TiZrO4 [C2/m], +3% uniaxial strain along [001], other dimensions held
functional: rigid-ion Morse (force field)
E_strain: 9.207 meV per atom
σ (uniaxial, tension positive): 6.528 GPa

monoclinic B4NP2Sb [Pm, monoclinic]
functional: optPBE-vdW
density of electronic states g(E) within roughly 0.2 eV on either side of the Fermi level: 0.062 states/eV per atom

monoclinic WHfSeTe3 [Pm, monoclinic]
functional: DFT-HSE06
density of electronic states g(E) within roughly 0.2 eV on either side of the Fermi level: 0.449 states/eV per atom

monoclinic AgScBaSe3 [P2_1/m, monoclinic], ε_biax = +1.6% in the (001) plane
functional: DFT-r2SCAN
direction-averaged hole mass mh (harmonic mean): 0.568 m_0
E_strain: 3.005 meV per atom
average in-plane normal stress (+ tensile, − compressive): 1.212 GPa

β-Li3N [P6_3/mmc, hexagonal], strained +3% in shear between [11-20] and [1-100]
functional: DFT-PBEsol
direction-averaged hole mass mh (harmonic mean): 1.075 m_0
E_strain: 0.967 meV per atom
shear stress: 1.211 GPa

orthorhombic AlIn3P2Sb2 [Amm2, orthorhombic], +2% uniaxial strain parallel to [100]
functional: DFT-r2SCAN
maximum first-shell bond length around phosphorus: 2.623 Å
mean lateral strain ε_lat: -0.532 %

tetragonal Ni6FeSb [P4/mmm, tetragonal]
functional: PET-OMat-S (machine-learned potential)
bulk modulus: 177 GPa

tetragonal GaFe8N4 [I4/m, tetragonal]
functional: PBEsol+DMFT
calculated band gap Eg: 0.0 eV

tetragonal ZnPtHfMg [P4_2/mmc, tetragonal], ε_biax = +2.4% in the (001) plane
functional: DFT-r2SCAN
density of electronic states g(E) within roughly 0.2 eV on either side of the Fermi level: 0.407 states/eV per atom
E_strain: 6.602 meV per atom
average in-plane normal stress (+ tensile, − compressive): 2.072 GPa

monoclinic SnTaMoS6 [Cm, monoclinic]
functional: DFT-HSE06
density of electronic states g(E) within roughly 0.2 eV on either side of the Fermi level: 0.211 states/eV per atom

cubic Pd3LuB [Pm-3m, cubic]
functional: EV93
calculated band gap Eg: 0.0 eV

Rb2SrSn2S4 [C2/m]
functional: DFT-PBEsol
volume per atom: 30 Å3/atom

tetragonal Nb2RuCu [P4/mmm, tetragonal]
functional: PET-OMat-S (machine-learned potential)
remark: without LO-TO splitting
ω_max(Γ): 211 cm-1

monoclinic C4H6P10 [P2_1/c, monoclinic]
functional: HISS
calculated direct gap Eg,dir: 0.790 eV

orthorhombic Pd2ZrMg [Cmmm, orthorhombic]
functional: DFT-r2SCAN
cell length a: 6.669 Å
calculated density: 7.897 g cm⁻³
mean nearest-neighbor separation: 2.812 Å

orthorhombic In2Cu5ZnCa4 [Amm2, orthorhombic]
functional: PET-OMAD-S (machine-learned potential)
lowest Γ-point phonon frequency excluding acoustic modes (imaginary reported as negative): 66.32 cm-1